First-principles data

The Se recoil in WSe₂ (2H polytype, 3-fold W-coordinated, 150-atom supercell at 0 K, r2SCAN+rVV10 lattice constants, recoil ~3° off a bond axis, pointing towards that neighbour, 3° from the nearest bond direction, 46° from the c axis, impact parameter 0.1 Å to the W atom 2.5 Å ahead) was studied in r²SCAN molecular dynamics, where its highest kinetic energy reached by any atom except the primary knock-on atom after a recoil of 6.91 eV equals 3.5 eV, its highest kinetic energy reached by any atom except the primary knock-on atom after a recoil of 11.9 eV equals 6.7 eV, its highest kinetic energy reached by any atom except the primary knock-on atom after a recoil of 17.2 eV equals 10.2 eV, its highest kinetic energy reached by any atom except the primary knock-on atom after a recoil of 20.6 eV equals 12.6 eV, its highest kinetic energy reached by any atom except the primary knock-on atom after a recoil of 24.8 eV equals 15.5 eV and its highest kinetic energy reached by any atom except the primary knock-on atom after a recoil of 29.7 eV equals 19.0 eV.
The ligand transfer F* + SiCl2(CH3)2 → Cl* + SiFCl(CH3)2, which hands Cl to a top In atom (originally bonded to 3 O and 3 F) on In₂O₃(111) (bixbyite, Ia-3, fluorinated surface, 3.4 F/nm²) (1.78 nm² surface cell) was studied in RPBE//r²SCAN+rVV10 (remark: not checked against measurements), where its energy of the most strongly bound state found relative to the separated reactants equals -0.57 eV and its ΔE_r from the lowest-energy bound state found to the separated products equals -0.21 eV.
Within binary-encounter-Bethe (BEB) theory on Hartree-Fock orbitals with an ωB97M-V threshold, gaseous TeH(OtBu) (name: (tert-butoxo)hydridotellurium) (remark: not checked against measurements) is found to have a total electron-impact ionization cross section at 70 eV of 16.9 Å², a total electron-impact ionization cross section at 100 eV of 16.4 Å², a total electron-impact ionization cross section at 200 eV of 12.9 Å², a total electron-impact ionization cross section at 500 eV of 7.48 Å² and a total electron-impact ionization cross section at 1000 eV of 4.52 Å².
Within HISS, a defect pair of Si-site Al and Si-site Zr in α-quartz SiO₂ (P3₂21, No. 154) (spin magnetic moments of 2 and 1 μB in charge states +1 and 0, respectively, metastable in charge state 0) (remark: it has rearranged away from the named sites; the same atoms are lower as another defect; the carrier changes its orbital on the way; one vibration describes it poorly; from an extrapolated curve; such barriers missed their lab check, and real ones can be far lower) is found to have a classical h⁺ capture barrier (CCD curve crossing, q_initial = 0) of 1.69 eV and a nonradiative hole capture barrier in the Marcus approximation, charge state 0 before capture of 0.29 eV.
Within RPBE at r²SCAN's lattice, a defect pair of C on the Si site and C-site O in 3C-SiC (3C polytype, charge +1, C3v symmetry, local vibrational mode: the highest of 2, mostly of atoms other than the defect's C and O, in a phonon gap) (remark: its lab check passed, but had no case like this) is found to have a harmonic vibrational frequency of 715 cm⁻¹.
Within PBEsol on r²SCAN geometries, an interstitial W atom in borosilicate glass with a B:Si ratio of 4:15 (charge state +1, E_F at midgap, averaged over the lowest-energy site of each cell) (remark: not checked against measurements; the glass is a bond-switching model) is found to have a solution energy relative to bulk W of 6.04 eV and a solution energy relative to a free W atom of -3.11 eV.
A defect pair of Hf-site Sc and a Li interstitial in monoclinic HfO₂ (charge +1, spin 1/2, about C1 symmetry, nucleus: Sc with 7 O at 2.04 to 2.27 Å and 1 Li at 2.43 Å, part of the defect, 2.19 Å from the atom with the most spin) was studied in HSE06 (remark: transition-metal guests' couplings missed their lab check), where its smallest-magnitude principal value of the ⁴⁵Sc hyperfine tensor equals -8.71 MHz, its scandium-45 principal hyperfine parameter of second-largest magnitude equals -10.1 MHz, its largest-magnitude principal ⁴⁵Sc HFCC equals -10.5 MHz and its core-polarization contribution to the ⁴⁵Sc isotropic hyperfine coupling constant equals 1.57 MHz.
W interstitial in a-TiO₂ (in the +4 charge state, mean over the most stable site of each cell) was studied in r²SCAN (remark: a learned potential made the glass; charge or spin leaves the guest in some cells), where its net Bader charge of W equals 2.73 e and its total spin moment M_tot equals 0.7 Bohr magnetons.
Within rev-vdW-DF2, O absorbed interstitially just under the (111) surface of Pt (weakest-bound O at 4.2 atoms/nm² (2/cell), most stable site at 2.15–4.3 Å depth, others still adsorbed) is found to have an O local vibrational mode (LVM) frequency, lowest of three, host frozen of 503 cm⁻¹, an O vib. freq. (fixed host, 2nd highest of 3 modes) of 512 cm⁻¹ and a highest of the three vibrational frequencies of O (host atoms fixed) of 515 cm⁻¹.
A defect pair of O-site Cl and Zr-site Ga in monoclinic ZrO₂ (P2₁/c, No. 14) (most favourable atomic arrangement for each defect charge) was studied in r²SCAN (remark: one charge would lose its carrier to a band; not checked against measurements), where its E(2−/0) - E_VBM equals 4.20 eV, its pressure coefficient of the (0/-2) charge transition level with respect to the valence band edge equals 9 meV/GPa and its linear pressure coefficient of E_CBM − ε(0/-2) equals -9 meV/GPa.
Within r²SCAN, an O vacancy with added 2 H near the interface of amorphous SiO2 on amorphous InGaZnO4 (3.1 Å into the amorphous InGaZnO4 from interface 2) (remark: one site in one model; not checked against measurements) is found to have an E_b relative to 2 free H atoms (positive if bound), E_F at the CBM of a-InGaZnO₄ of 5.75 eV.
Within G0W0@ωB97X-D3(BJ)//ωB97X-D3(BJ), gaseous CrOCl (name: chlorooxochromium) (remark: not checked against measurements) is found to have an ionisation energy of occupied level 7, counted from the highest, degenerate levels grouped of 12.4 eV, an ionisation energy of occupied level 8, counted from the highest, degenerate levels grouped of 12.6 eV, an ionisation energy of occupied level 9, counted from the highest, degenerate levels grouped of 13.4 eV, an ionisation energy of occupied level 10, counted from the highest, degenerate levels grouped of 13.4 eV, an ionisation energy of occupied level 11, counted from the highest, degenerate levels grouped of 13.8 eV and an ionisation energy of occupied level 12, counted from the highest, degenerate levels grouped of 14.5 eV.
O-site Se in cubic Sc₂O₃ (Ia3̄, No. 206) was studied in r²SCAN with HSE06 band edges (remark: a charge may not be stable; the host's gap may be too narrow), where its E(0/2+) - E_VBM equals 2.11 eV and its E_CBM - E(0/2+) equals 3.58 eV.
A C atom (bonded to 3 H and N; C-N 1.47 Å; one of 2 alike) of intact adsorbed ZrCp(NMe2)3 on Si(100)-(2×1) with the dangling bond of every dimer atom saturated by one F (adsorbate coverage of 0.85 per nm²) was studied in r²SCAN+rVV10 (remark: at best metastable, as a reacted form is lower), where its minimum C–H bond length equals 1.08 Å, its longest C–H bond length equals 1.10 Å and its z coordinate relative to the highest non-hydrogen atom of the slab without adsorbate equals 0.1 Å.
Within r²SCAN, ZnS (P6₃mc, No. 186) (wurtzite-type crystal structure) is found to have a net Bader charge of S on the site with 4 Zn nearest neighbors of -0.95 e and a net Bader charge of Zn on the site with 4 S nearest neighbors of 0.95 e.
Br on O's site in β-Ga2O3 (C2/m) (threefold (two octahedral Ga neighbors) O site, charge +1, no free-carrier scattering, 1e20 defects/cm³, averaged over directions) was studied in HSE06 (partly with r²SCAN force constants) + T-matrix and Boltzmann transport (remark: the same calculation in r2SCAN missed its lab check on dopants that give free carriers; the defect's scattering is probably a little low; probably a little high, from the phonon mesh), where its loss of lattice thermal conductivity (LTC) at 300 K equals 17 % and its added lattice thermal resistivity Δ(1/κ_L) at 300 K equals 12 m K/kW.
The band of the bend of CH bonded to two C and two Mo (mixed with the skeletal bend at CH bonded to two C and two Mo; bend of CH bonded to two C and Mo; the 5th highest in wavenumber of 5 such; one mode per cell) at the reacting site after the step C5H5* → C5H4* + H* (earlier: Cp is adsorbed alone) on pristine Mo(110) slab (cell area 1.1 nm²) was studied in rev-vdW-DF2 (remark: such values missed their lab check in r2SCAN+rVV10; the product may have lower forms), where its harmonic frequency equals 803 cm⁻¹.
A surface Ta atom (bonded to 10 Ta, and to Cl of the adsorbate; 0.1 Å above the adsorbate-free surface's top heavy atom; one of 4 alike) beside reacted BCl3 (split into BCl (on Ta) and 2 × Cl (on Ta)) on pristine tantalum (110) substrate (adsorbate coverage of 0.81 per nm²) was studied in RPBE ΔSCF on r²SCAN+rVV10 geometries (remark: its lab check passed, but had no case like this; other products may be lower), where its Ta 4f7/2 binding energy (referenced to the Fermi level, calibrated to one measured line) equals 22.03 eV and its Ta 4f7/2 core-level shift with respect to the substrate line equals 0.46 eV.
Within r²SCAN, a Ga atom (bonded to 4 O; 3.22 Å from the defect) at interstitial H (charge -1; as H on metal; nearest metals Ga at 1.6 Å, Zn at 2.1 Å, In at 2.8 Å, Zn at 3.0 Å and Zn at 3.2 Å) in non-crystalline In–Ga–Zn oxide with [In]:[Ga]:[Zn] = 1:2:1 (remark: not checked against measurements; a learned potential made the glass; usually not the lowest form at this charge; without the cell's charged background, about 0.2 eV higher per unit of positive charge; with the core hole its sign may differ) is found to have a Ga 1s binding energy shift in the initial-state approximation, relative to the Ga mean in the pristine film of 0.12 eV and an initial-state ΔBE(Ga 1s) vs. the same atom without the defect of -0.19 eV.
An O atom (neighbours Ga at 1.83 Å (which has 4 O), Ga at 1.85 Å (4 O), In at 2.24 Å (5 O); 2.34 Å from the defect) at an O vacancy (charge +2; the missing O was bonded to 2 Ga and 1 Zn; nearest metals Ga at 2.1 Å, Ga at 2.4 Å, Ga at 2.8 Å, Ga at 3.0 Å and Zn at 3.2 Å) in non-crystalline In–Ga–Zn oxide with [In]:[Ga]:[Zn] = 1:4:1 was studied in r²SCAN (remark: such values missed their lab check; a learned potential made the glass), where its C_Q (e²qQ/h) of ¹⁷O equals 6.10 MHz and its quadrupolar asymmetry parameter η_Q equals 0.15.
A Cl atom (in Cl3Si; bonded to Si, and to Ga of the surface) of reacted SiCl4 (split into Cl3Si (on Ga and N) and Cl (on Ga)) on clean GaN(101̄0) (adsorbate coverage of 1.01 per nm²) was studied in HSE06 ΔSCF on r²SCAN+rVV10 geometries (remark: its lab check passed, but had no case like this; other products may be lower), where its Cl 2p3/2 BE (vs. E_vac of the adsorbate-free surface, one-point calibration to experiment) equals 205.40 eV.
Within ωB97X-D3(BJ), the transition state of the gas-phase silylation MoO2I2 + SiH2Cl2 → MoO2(SiHCl2)I + HI (singlet path) is found to have a bond-breaking Mo···I distance of 2.96 Å, a Mayer bond order of the breaking Mo–I bond of 0.54, a bond-breaking H···Si distance of 2.08 Å, a Mayer bond order of the breaking H–Si bond of 0.09, an interatomic distance R(Mo-Si) of the incipient bond of 2.60 Å and a Mayer bond order (MBO) of the Mo–Si bond being formed of 0.74.
Within PBEsol (partly with r²SCAN force constants) + T-matrix and Boltzmann transport, substitutional Te in diamond-cubic Ge (1 × 10²⁰ cm⁻³ defects in the +1 charge state, 1 unpaired electron each, excluding scattering by free carriers) (remark: the same calculation in r2SCAN missed its lab check on dopants that give free carriers; leaves out scattering by the defect's spin or reorientation; from a small supercell, whose images affect the defect strongly; the host's gap nearly or wholly closes in this functional) is found to have a loss of lattice thermal conductivity (LTC) at 300 K of 30 % and an added lattice thermal resistivity Δ(1/κ_L) at 300 K of 8.7 m K/kW.
An ordered alloy with tin at a site fraction x = 1/8 on the indium sublattice of InP (F4̄3m, No. 216) (cell formula In₇SnP₈, SG F4̄3m, charge 0, tensile axis [111], other σ_ij = 0) was studied in r²SCAN, where its shortest In–P bond length at peak stress among bonds present in the unstrained crystal equals 2.55 Å, its length of the longest original In–P bond at the stress maximum equals 3.06 Å, its shortest Sn–P bond length at peak stress among bonds present in the unstrained crystal equals 2.59 Å and its length of the longest original Sn–P bond at the stress maximum equals 3.05 Å.
(0001)-oriented wurtzite Al₀.₆₇Sc₀.₃₃N between short-circuited titanium-terminated TiN(111) electrodes (8 cation planes thick, ordered alloy with zigzag chains of the rarer cation, rock-salt TiN strained to fit the film, abrupt single-domain model, with Mo in place of the metal of the electrode's first plane at its top interface) was studied in LDA on r²SCAN+rVV10 geometries (remark: not checked against measurements; the electrode is strained by up to 5.6%; an electrode reconstructed; such voltages were far off in lab checks, mostly with the wrong sign), where its internal bias voltage at zero displacement field (top minus bottom electron barrier height) equals 0.07 V.
Within r²SCAN, an O atom (bonded to 2 Ga and 1 Zn; 3.33 Å from the defect) at an O vacancy holding one H (charge -1; as H on metal; the missing O was bonded to 3 Ga; nearest metals Ga at 1.9 Å, Ga at 2.0 Å, Ga at 2.5 Å, Ga at 2.9 Å and Zn at 3.0 Å) in a-Ga-Zn-O (cation ratio Ga:Zn = 5:1) (remark: such values missed their lab check; a learned potential made the glass; metals trap two of the electrons; includes a lasting rearrangement of the glass) is found to have a C_Q (e²qQ/h) of ¹⁷O of 5.64 MHz and a quadrupolar asymmetry parameter η_Q of 0.24.
the reaction Ru(cymene)(tmm)* + O* → Ru(cymene)* + CH2C(CH2)CH2O* on Ru(0001) precovered with 5.0 O per nm² (1.59 nm² cell, cymene: p-cymene, tmm: trimethylenemethane) was studied in rev-vdW-DF2 (remark: this method missed its lab check on clean surfaces' barriers; a lower minimum lies just before the saddle; DFT didn't follow the whole path), where its activation energy relative to the separately adsorbed reactants equals 0.12 eV.
Within HSE06, Mg-site Pd in B1 MgO (charge-neutral, N↑ − N↓ = 2) is found to have an on-site IFC of Pd (isotropic) of 17.2 eV/Å².
Within r²SCAN+rVV10//rev-vdW-DF2, the reaction Rh(Cp)* → Rh(cyclo[CCHCHCHCH])* + H* on Rh(100) (remark: this method puts whole depositions too far uphill; an adsorbate's ring lies on the surface, and has nearly left its metal) is found to have a Δ_rE for separately adsorbed species of -0.31 eV.
*CH₂CHCCCHCHC + *O → *CHCHCCCHCHC + *OH on Ir(100) was studied in rev-vdW-DF2 (remark: this method missed its lab check), where its activation energy relative to the separately adsorbed reactants equals 1.10 eV.
An In atom (bonded to 5 O and 1 H; to 5 O without the defect; 1.93 Å from the defect) at interstitial H (charge -1; as H on metal; nearest metals In at 1.8 Å, In at 1.9 Å, Ga at 2.9 Å, Ga at 3.0 Å and Ga at 3.1 Å) in non-crystalline In–Ga–Zn oxide with [In]:[Ga]:[Zn] = 3:2:1 was studied in LAK on r²SCAN geometries (remark: such values missed their lab check, which had only other elements; a learned potential made the glass; usually not the lowest form at this charge; includes a lasting rearrangement of the glass), where its ¹¹⁵In NMR quadrupolar coupling parameter C_Q equals 196 MHz.
Mo(C₂H₅O₇P₂)(OH)(H₂O)₃⁻ (aq) (octahedral, quartet, ligand bound by 2 phosphoryl O, protonated at alcohol O and phosphoryl O; ligand, in any protonation state: 1-hydroxyethane-1,1-diphosphonate) was studied in ωB97M-V/SMD//B3LYP-D4 with no outer waters, where its smallest Wiberg bond order of the Mo–O–P bonds to the ligand equals 0.47, its maximum Wiberg bond index between Mo and ligand phosphoryl O equals 0.51, its WBI of the Mo–O(hydroxide) bond equals 0.53, its lowest Mo–OH2 Wiberg bond index equals 0.29 and its highest WBI among the Mo–H2O bonds equals 0.31.